Simulation summary

Calculations on tetragonal Zn$_{5}$Ga$_{2}$S$_{8}$ (zinc gallium sulfide) [#119] with PET-OMat-S (machine-learned potential) yield a volume of 20.8 Å³ per atom.

With HSE06, we obtain for Pb₃Zn₂SeSTe₃ [#8] an energy of formation of -0.48 eV per atom.

Calculations on Zn3SSe2 [Cc] with PBEsol yield a mean electronic relative permittivity of 6.971 and a long-wavelength refractive index (mean over directions) of 2.640.

Calculations on rhombohedral In$_{2}$Al$_{5}$As$_{4}$Bi$_{3}$ [#160] with r2SCAN yield a density of 5.424 g/cm³, a mean distance to the nearest neighbour of 2.565 Å, a lattice constant a of 4.295 Å, a lattice constant c of 74.23 Å and a mean distance from the Bi site to its 4 nearest neighbours of 2.753 Å.